Computed values

According to scalar-relativistic PBE0, a pair of neutral Cr and Cu atoms in vacuum (pair energy minus the sum of the isolated-atom energies, lowest state found) (remark: not checked against measurements) has a pair potential V(r) at r = 0.6 Å of 595.4 eV, a pair potential V(r) at r = 0.7 Å of 333.4 eV, a pair potential V(r) at r = 0.8 Å of 198.3 eV, a pair potential V(r) at r = 0.9 Å of 121.6 eV, a pair potential V(r) at r = 1 Å of 75.41 eV and a pair potential V(r) at r = 1.1 Å of 47.28 eV.

At the scalar-relativistic PBE0 level, a pair of neutral Sc and Tl atoms in vacuum (pair energy minus the sum of the isolated-atom energies, lowest state found) (remark: not checked against measurements) shows a pair potential V(r) at r = 0.7 Å of 745.7 eV, a pair potential V(r) at r = 0.8 Å of 447.3 eV and a pair potential V(r) at r = 0.9 Å of 280.1 eV.

According to scalar-relativistic MP2, a pair of neutral Li and Ir atoms in vacuum (pair energy minus the sum of the isolated-atom energies, lowest state found) (remark: not checked against measurements) has a pair potential V(r) at r = 0.4 Å of 713.7 eV, a pair potential V(r) at r = 0.45 Å of 509.2 eV, a pair potential V(r) at r = 0.5 Å of 369.9 eV and a pair potential V(r) at r = 0.6 Å of 205.1 eV.

According to scalar-relativistic MP2, a pair of neutral S and Re atoms in vacuum (pair energy minus the sum of the isolated-atom energies, lowest state found) (remark: not checked against measurements; lacks spin-orbit coupling, which matters here) has a pair potential V(r) at r = 1 Å of 123.9 eV, a pair potential V(r) at r = 1.1 Å of 76.74 eV, a pair potential V(r) at r = 1.2 Å of 48.06 eV, a pair potential V(r) at r = 1.3 Å of 28.36 eV, a pair potential V(r) at r = 1.4 Å of 15.66 eV and a pair potential V(r) at r = 1.5 Å of 7.521 eV.

According to scalar-relativistic Hartree-Fock, a pair of neutral Co and Sn atoms in vacuum (pair energy minus the sum of the isolated-atom energies, lowest state found) (remark: not checked against measurements) has a pair potential V(r) at r = 0.7 Å of 634.7 eV, a pair potential V(r) at r = 0.8 Å of 391.2 eV, a pair potential V(r) at r = 0.9 Å of 251.1 eV, a pair potential V(r) at r = 1 Å of 162.7 eV, a pair potential V(r) at r = 1.1 Å of 105.7 eV and a pair potential V(r) at r = 1.2 Å of 69.48 eV.

At the scalar-relativistic PBE0 level, an isolated pair of neutral Ga and Kr atoms (lowest electronic state found, relative to the separate atoms) (remark: not checked against measurements) shows a pair potential V(r) at r = 0.6 Å of 1015.0 eV, a pair potential V(r) at r = 0.7 Å of 570.3 eV, a pair potential V(r) at r = 0.8 Å of 329.3 eV, a pair potential V(r) at r = 0.9 Å of 201.5 eV, a pair potential V(r) at r = 1 Å of 129.4 eV and a pair potential V(r) at r = 1.1 Å of 85.90 eV.

According to scalar-relativistic ωB97M-V, an isolated pair of neutral K and Br atoms (lowest electronic state found, relative to the separate atoms) (remark: not checked against measurements) has a pair potential V(r) at r = 1.8 Å of 5.461 eV, a pair potential V(r) at r = 2 Å of 0.578 eV, a pair potential V(r) at r = 2.2 Å of -2.016 eV and a pair potential V(r) at r = 2.4 Å of -3.297 eV.

According to scalar-relativistic Hartree-Fock, a pair of neutral Tc and Ta atoms in vacuum (pair energy minus the sum of the isolated-atom energies, lowest state found) (remark: not checked against measurements; lacks spin-orbit coupling, which matters here) has a pair potential V(r) at r = 1.8 Å of 3.622 eV and a pair potential V(r) at r = 2 Å of 1.290 eV.

At the scalar-relativistic r2SCAN level, a pair of neutral Si and Y atoms in vacuum (pair energy minus the sum of the isolated-atom energies, lowest state found) (remark: not checked against measurements) shows a pair potential V(r) at r = 0.5 Å of 1101.6 eV, a pair potential V(r) at r = 0.6 Å of 618.1 eV, a pair potential V(r) at r = 0.7 Å of 376.9 eV, a pair potential V(r) at r = 0.8 Å of 246.6 eV, a pair potential V(r) at r = 0.9 Å of 167.2 eV and a pair potential V(r) at r = 1 Å of 112.7 eV.

According to scalar-relativistic CCSD(T), a pair of neutral Ne and Kr atoms in vacuum (pair energy minus the sum of the isolated-atom energies, lowest state found) (remark: the same calculation in r2SCAN missed its lab check on noble gases' repulsion below 80 eV) has a pair potential V(r) at r = 1.6 Å of 9.081 eV, a pair potential V(r) at r = 1.8 Å of 4.552 eV, a pair potential V(r) at r = 2 Å of 2.211 eV, a pair potential V(r) at r = 2.2 Å of 1.047 eV, a pair potential V(r) at r = 2.4 Å of 0.484 eV and a pair potential V(r) at r = 2.6 Å of 0.218 eV.

At the scalar-relativistic Hartree-Fock level, a pair of neutral C and Ge atoms in vacuum (pair energy minus the sum of the isolated-atom energies, lowest state found) (remark: not checked against measurements) shows a pair potential V(r) at r = 1.5 Å of 0.147 eV.

At the scalar-relativistic LDA level, a pair of neutral B and Re atoms in vacuum (pair energy minus the sum of the isolated-atom energies, lowest state found) (remark: not checked against measurements; lacks spin-orbit coupling, which matters here) shows a pair potential V(r) at r = 1.3 Å of 3.496 eV, a pair potential V(r) at r = 1.4 Å of -0.418 eV, a pair potential V(r) at r = 1.5 Å of -2.718 eV and a pair potential V(r) at r = 1.6 Å of -3.972 eV.

According to scalar-relativistic ωB97M-V, a pair of neutral Ne and Ca atoms in vacuum (pair energy minus the sum of the isolated-atom energies, lowest state found) (remark: not checked against measurements) has a pair potential V(r) at r = 0.9 Å of 71.36 eV, a pair potential V(r) at r = 1 Å of 49.39 eV, a pair potential V(r) at r = 1.1 Å of 34.42 eV, a pair potential V(r) at r = 1.2 Å of 23.62 eV, a pair potential V(r) at r = 1.3 Å of 15.89 eV and a pair potential V(r) at r = 1.4 Å of 10.55 eV.

At the scalar-relativistic LDA level, a pair of neutral Ga and Au atoms in vacuum (pair energy minus the sum of the isolated-atom energies, lowest state found) (remark: not checked against measurements) shows a pair potential V(r) at r = 0.8 Å of 501.4 eV, a pair potential V(r) at r = 0.9 Å of 307.4 eV, a pair potential V(r) at r = 1 Å of 192.5 eV, a pair potential V(r) at r = 1.1 Å of 121.1 eV, a pair potential V(r) at r = 1.2 Å of 75.22 eV and a pair potential V(r) at r = 1.3 Å of 45.96 eV.

According to scalar-relativistic MP2, a pair of neutral C and W atoms in vacuum (pair energy minus the sum of the isolated-atom energies, lowest state found) (remark: not checked against measurements; lacks spin-orbit coupling, which matters here) has a pair potential V(r) at r = 0.8 Å of 122.3 eV, a pair potential V(r) at r = 0.9 Å of 69.19 eV, a pair potential V(r) at r = 1 Å of 38.39 eV, a pair potential V(r) at r = 1.1 Å of 19.89 eV, a pair potential V(r) at r = 1.2 Å of 8.767 eV and a pair potential V(r) at r = 1.3 Å of 1.841 eV.

According to scalar-relativistic LDA, an isolated pair of neutral P and Sb atoms (lowest electronic state found, relative to the separate atoms) (remark: not checked against measurements) has a pair potential V(r) at r = 2.2 Å of -4.918 eV.

According to scalar-relativistic MP2, a pair of neutral O and Zn atoms in vacuum (pair energy minus the sum of the isolated-atom energies, lowest state found) (remark: not checked against measurements) has a pair potential V(r) at r = 1.5 Å of -1.529 eV and a pair potential V(r) at r = 1.6 Å of -2.086 eV.

According to scalar-relativistic ωB97M-V, a pair of neutral Sb and Cs atoms in vacuum (pair energy minus the sum of the isolated-atom energies, lowest state found) (remark: not checked against measurements) has a pair potential V(r) at r = 0.8 Å of 793.5 eV, a pair potential V(r) at r = 0.9 Å of 508.7 eV, a pair potential V(r) at r = 1 Å of 329.2 eV, a pair potential V(r) at r = 1.1 Å of 218.8 eV, a pair potential V(r) at r = 1.2 Å of 149.5 eV and a pair potential V(r) at r = 1.3 Å of 104.2 eV.

At the scalar-relativistic MP2 level, an isolated pair of neutral N and Fe atoms (lowest electronic state found, relative to the separate atoms) (remark: not checked against measurements) shows a pair potential V(r) at r = 0.125 Å of 8953.6 eV, a pair potential V(r) at r = 0.15 Å of 6509.2 eV, a pair potential V(r) at r = 0.2 Å of 3713.0 eV, a pair potential V(r) at r = 0.25 Å of 2286.0 eV, a pair potential V(r) at r = 0.3 Å of 1503.2 eV and a pair potential V(r) at r = 0.35 Å of 1042.6 eV.

At the scalar-relativistic Hartree-Fock level, a pair of neutral Sn and Tl atoms in vacuum (pair energy minus the sum of the isolated-atom energies, lowest state found) (remark: not checked against measurements; lacks spin-orbit coupling, which matters here) shows a pair potential V(r) at r = 1.2 Å of 149.7 eV, a pair potential V(r) at r = 1.3 Å of 97.40 eV, a pair potential V(r) at r = 1.4 Å of 63.82 eV, a pair potential V(r) at r = 1.5 Å of 42.18 eV, a pair potential V(r) at r = 1.6 Å of 28.08 eV and a pair potential V(r) at r = 1.8 Å of 12.61 eV.

According to scalar-relativistic PBE0, a pair of neutral Co and I atoms in vacuum (pair energy minus the sum of the isolated-atom energies, lowest state found) (remark: not checked against measurements) has a pair potential V(r) at r = 1.3 Å of 40.66 eV, a pair potential V(r) at r = 1.4 Å of 25.53 eV, a pair potential V(r) at r = 1.5 Å of 15.68 eV, a pair potential V(r) at r = 1.6 Å of 9.044 eV, a pair potential V(r) at r = 1.8 Å of 1.718 eV and a pair potential V(r) at r = 2 Å of -1.391 eV.

According to scalar-relativistic MP2, a pair of neutral Al and Sr atoms in vacuum (pair energy minus the sum of the isolated-atom energies, lowest state found) (remark: not checked against measurements) has a pair potential V(r) at r = 0.25 Å of 5795.2 eV, a pair potential V(r) at r = 0.3 Å of 3774.6 eV, a pair potential V(r) at r = 0.35 Å of 2582.6 eV, a pair potential V(r) at r = 0.4 Å of 1848.6 eV, a pair potential V(r) at r = 0.45 Å of 1370.6 eV and a pair potential V(r) at r = 0.5 Å of 1030.0 eV.

At the scalar-relativistic Hartree-Fock level, a pair of neutral H and F atoms in vacuum (pair energy minus the sum of the isolated-atom energies, lowest state found) (remark: not checked against measurements) shows a pair potential V(r) at r = 0.6 Å of 3.029 eV, a pair potential V(r) at r = 0.7 Å of -1.864 eV and a pair potential V(r) at r = 0.8 Å of -3.763 eV.

At the scalar-relativistic PBE0 level, an isolated pair of neutral Tc and I atoms (lowest electronic state found, relative to the separate atoms) (remark: not checked against measurements) shows a pair potential V(r) at r = 1.4 Å of 51.02 eV, a pair potential V(r) at r = 1.5 Å of 33.18 eV, a pair potential V(r) at r = 1.6 Å of 20.93 eV, a pair potential V(r) at r = 1.8 Å of 6.943 eV, a pair potential V(r) at r = 2 Å of 0.741 eV and a pair potential V(r) at r = 2.2 Å of -1.856 eV.